DFT results

sinoite (disilicon dinitride oxide), vacant N site, charge +2, spin 1/2, about C1 symmetry, nucleus: O with 2 Si at 1.59 to 1.67 Å, 3.64 Å from the atom with the most spin by DD-PBE0 on HSE06 geometries (remark: this charge is never the stable one) -> ¹⁷O isotropic hyperfine coupling constant -43.2 MHz, A_dip(¹⁷O) (A∥ = A_iso + 2A_dip) -4.84 MHz, ¹⁷O quadrupolar coupling constant CQ -5.64 MHz, ∫(ρ↑ − ρ↓) dV over the atom's Voronoi cell 0.037 electrons
amorphous phase of In-Ga-Zn-O with 3:1:1 cation stoichiometry, O atom (bonded to 1 In, 1 Ga and 1 Zn; 3.16 Å from the defect) at an O vacancy (charge 0; the missing O was bonded to 2 In and 2 Zn; nearest metals In at 1.7 Å, Zn at 2.1 Å, In at 2.2 Å, Zn at 2.6 Å and Ga at 3.2 Å) by HSE06 on r²SCAN geometries (remark: such values missed their lab check; a learned potential made the glass) -> ¹⁷O quadrupole coupling constant (C_Q) 4.83 MHz
amorphous In-Zn oxide (In:Zn = 2:1), O atom (bonded to 4 Zn at 1.90 to 2.11 Å), defect-free, quenched sample 1 by LAK on r²SCAN geometries (remark: such values missed their lab check; a learned potential made the glass) -> ¹⁷O quadrupole coupling constant (C_Q) 2.80 MHz
Si dangling bond (backed by three O) with P in place of the Si near the interface of SiO2 on Si0.75Ge0.25(110) strained to Si, distance from interface 2 into the amorphous SiO2: 4.3 Å by HSE06 (remark: one site in one model; not checked against measurements) -> passivation reaction energy (negative if exothermic) exchanging atoms with black P and Si (Fermi level at mid-gap of Si0.75Ge0.25) 0.68 eV
gas-phase ligand exchange between ReF6 and Al(CH3)3 to form Re(CH3)F5 and Al(CH3)2F by ωB97M-V//ωB97X-D3(BJ) (remark: not checked against measurements; strong spin-orbit coupling is left out) -> enthalpy barrier at 298 K with respect to the free reactants on the doublet potential energy surface 20.1 kJ mol⁻¹
reaction Ti(N(CH3)2)(NH3)* → Ti(N(CH3)2)* + NH3* on N/Ti-terminated TiN(100) by harmonic transition-state theory on r²SCAN+rVV10//rev-vdW-DF2 (remark: the same calculation in rev-vdW-DF2 missed its lab check on barriers) -> log10(kf/s⁻¹) at 200 °C 3.8, log10(kf/s⁻¹) at 300 °C 5.4, log10(kf/s⁻¹) at 400 °C 6.6, log10 of the reverse rate coefficient in s⁻¹ per surface site at 300 °C, for unit coverages of the reacting species 7.4
Zr4CuP [P4/mcc], r2SCAN structure by HSE06 + Boltzmann transport with a constant mean free path (remark: the same calculation in r2SCAN missed its lab check) -> weak-field ordinary Hall coefficient at 295 K with the magnetic field along the a axis 2.38 ×10⁻¹⁰ m³/C, 295 K low-field ordinary Hall coefficient (B along c, electrons negative, holes positive) 0.046 ×10⁻¹⁰ m³/C, orientationally averaged weak-field ordinary Hall coefficient at 295 K 1.60 ×10⁻¹⁰ m³/C
amorphous Ta2O5 between TiN(001) electrodes with 5.2 more O per nm², Ti atom (bonded to 1 O at 1.80 Å and 5 N at 2.13 to 2.35 Å; in the electrode's outer plane) in a stack by PBEsol ΔSCF on r²SCAN geometries (remark: atoms' shifts narrowly missed their lab check; one small model of the interface) -> Ti 2p3/2 CEBE (zero at EF, scale calibrated to one measured line) 456.37 eV, ΔBE (Ti 2p, vs. electrode-interior mean) 0.87 eV, titanium 2p binding energy shift excluding final-state screening, measured from the average line inside the electrode 0.57 eV, final-state term of ΔEB(Ti 2p) relative to the mean EB in the electrode interior 0.30 eV
β-Si3N4(0001) with 6.0 NH2 and 6.0 NH per nm², C atom (in CH5GaN; bonded to 3 H and Ga) of the adsorbed product of the step N-GaMe2* + NH3 → N-GaMe(NH2)* + CH4 (earlier: GaMe3 binds at N-H and loses Me as CH4), coverage 0.67 per nm² by PBEsol ΔSCF on r²SCAN+rVV10 geometries (remark: not checked against measurements; the product may have lower forms) -> ΔEB(C 1s) relative to gas-phase TMGa (C bound to 3 H and Ga) -1.71 eV
Cu(111) (clean surface), C atom (in C5O5W; bonded to O and W; one of 3 alike) of reacted W(CO)6 (split into C5O5W (on Cu) and CO (on Cu)), θ = 1.14 nm⁻² by RPBE ΔSCF on r²SCAN+rVV10 geometries (remark: its lab check passed, but had no case like this; other products may be lower) -> carbon 1s electron binding energy below the Fermi level after calibration against a single experimental peak 285.84 eV
otherwise H-covered Si(001) with a (2×1) reconstruction, reaction SiH2Cl2(g) → SiHCl2* + H* (dissociative adsorption) at the two atoms of one dimer (bare Ge and bare Ge), lateral cell area of 2.36 nm² by HSE06-D3(BJ)//r²SCAN+rVV10 (remark: r2SCAN+rVV10 missed its lab check on barriers) -> forward reaction barrier from the adsorbed state 0.49 eV, ETS − E(separated reactants) -0.05 eV, activation energy for the back reaction 2.00 eV, max(Ej − Ei) over all states i and later states j of the reaction path 0.49 eV
a shorted capacitor of wurtzite Al0.67Sc0.33N (0001) on Ti-ended TiN(111) and under Al(111), 8 cation planes thick, ordered alloy with zigzag chains of the rarer cation, rock-salt TiN and fcc Al strained to fit the film, abrupt single-domain model, at the top electrode by TASK on r²SCAN+rVV10 geometries (remark: the same calculation in r2SCAN+rVV10 missed its lab check; the bottom electrode is strained by up to 5.6%; an electrode reconstructed; includes any change in the interface's bonding) -> change in electron barrier height on polarisation reversal (pointing away from the electrode minus towards it) -0.03 eV
e + RuH2(PF3)3 → H + RuH(PF3)3+ + 2e (dissociative ionization, gas phase) by PBE0-D3(BJ)//ωB97X-D3(BJ) (remark: not checked against measurements) -> reaction threshold energy from thermochemistry at 0 K 10.24 eV
Hf0.5Zr0.5O2:Nb,N (P21/c monoclinic) with 6.25% cation-site Nb and 3.12% anion-site N, stress-free, Hf15Zr15Nb2O62N2 SQS supercell, one configuration by HSE06 on r²SCAN+rVV10 geometries (remark: not checked against measurements) -> calculated bandgap energy (counting any defect levels) 4.5 eV
gaseous C3F3, name: trifluoropropargyl radical by ωB97M-V//ωB97X-D3(BJ) -> adiabatic ionization energy 8.01 eV, AEA 2.15 eV
amorphous indium gallium oxide with an atomic In:Ga ratio of 1:5, In atom (with a share of the trapped electrons; neighbours O at 2.16, 2.19, 2.48 and 2.56 Å; nearest metal Ga at 2.61 Å; 1.82 Å from the defect) at an O vacancy holding one H (charge -1; as H on metal; the missing O was bonded to 3 Ga; nearest metals Ga at 1.6 Å, In at 1.8 Å, Ga at 2.1 Å, Ga at 3.1 Å and Ga at 3.4 Å) by HSE06 ΔSCF on r²SCAN geometries (remark: not checked against measurements; a learned potential made the glass; metals trap two of the electrons, and in HSE06 such forms are almost never as stable as charge +1; without the cell's charged background, about 0.2 eV higher per unit of positive charge) -> In 3d chemical shift in binding energy, referenced to the average of all In sites in the defect-free film -0.66 eV
HfO2 (hafnium oxide) [Pca21], H at an interstitial site complexed with F at the O position, most stable geometry for each charge state by DD-r²SCAN (remark: the pair may not be bound; not checked against measurements) -> lowest eigenvalue of the elastic dipole tensor in charge state +2, with the Fermi level at the VBM (positive for lattice expansion) -2.0 eV, elastic dipole tensor, middle principal component, q = +2, EF at VBM, positive if the defect expands the lattice 5.6 eV, largest principal value of the elastic dipole tensor in charge state +2 with the Fermi level at the VBM (positive for lattice expansion) 7.2 eV
Ru(0001)-(2×2) with 0.25 ML of O in hcp sites, I atom (bonded to Hf, and to Ru of the surface) of intact adsorbed HfI4, θ = 0.99 nm⁻² by RPBE ΔSCF on r²SCAN+rVV10 geometries (remark: its lab check passed, but had no case like this; partly dissociated, with a bond stretched by over 18%; a bond of the surface opens) -> iodine 3d5/2 electron binding energy below the Fermi level after calibration against a single experimental peak 619.58 eV
tetragonal (P42/nmc) Hf0.5Zr0.5O2:Ga with Ga at a cation-site fraction of 6.25% and compensating V_O at an O-site fraction of 1.56%, stress-free, Hf15Zr15Ga2O63 SQS supercell, one configuration by PBEsol (remark: not checked against measurements) -> ⟨ε∞⟩ 5.31
Ge dangling bond backed by two Si and one Ge near the interface of SiO2 on relaxed Si0.5Ge0.5(001), 0.9 Å into the Si0.5Ge0.5 from interface 1, total charge +1, reaction: Ge-H + H on an anion → bare Ge + H2 by HISS (remark: one path at one site in one model; the same calculation in HSE06 missed its lab check) -> barrier height for the reverse reaction 0.62 eV
Sr:ZrO2 in the antipolar Pbca phase, 3.12 cation% Sr, with compensating V_O on 1.56% of O sites, on a (001) polar-phase template at +2% epitaxial strain, in its own energetically favored orientation, one Zr31SrO63 quasirandom configuration by PBEsol (remark: not checked against measurements) -> calculated bandgap energy (counting any defect levels) 3.7 eV
reaction Si(OH)2F-OH + HF + H3O⁺ (Si–O cleavage, aq), extra explicit H2O: 3, etchant: 1 mol/L, preassociated, mechanism: associative by PBE0-D3(BJ)/SMD//B3LYP-D4 (remark: this method missed its lab check) -> Gibbs free energy of association of the separated reactants into the reactant complex at 25 °C 17.0 kJ mol⁻¹, Gibbs free energy difference ΔG at 25 °C of transition state 1 (Si-F formation accompanied by H transfer) with respect to the sum of the isolated reactants 48.9 kJ mol⁻¹, Gibbs free energy of the first intermediate (adduct) relative to the separated reactants at 25 °C 31.4 kJ mol⁻¹, Gibbs free energy of the second intermediate (adduct) relative to the separated reactants at 25 °C 15.9 kJ mol⁻¹, TS3 free energy vs. free reactants (Si-O bond rupture, 25 °C) 28.1 kJ mol⁻¹, ΔG of the product complex vs. separated reactants (25 °C) 0.8 kJ mol⁻¹
wurtzite GaN with 8.33% Gd on the cation sublattice, (0001) film with εxx = εyy = +2% in the film plane, one Ga44Gd4N48 SQS supercell, all dipoles reversed together via the layered hexagonal structure by r²SCAN+rVV10 (remark: not checked against measurements) -> energy barrier for polarization reversal 423.2 meV per formula unit, end-point energy difference of the switching path (final minus initial) at fixed dopant arrangement 0.5 meV per formula unit
interstitial oxygen in amorphous indium gallium zinc oxide (In:Ga:Zn = 1:1:2), at a site where it rests at charge 0 as a peroxide ion, with O bonded to Zn at 1.98 Å, In at 2.30 Å, In at 2.33 Å, and O bonded to Zn at 2.05 Å, Zn at 2.30 Å, Fermi level at the conduction band minimum, against ½O2 by HISS (remark: a learned potential made the glass; not checked against measurements, and a related check on crystals missed; one site in one model) -> E_f (q = 0) 0.90 eV, E_f (q = -2) -2.61 eV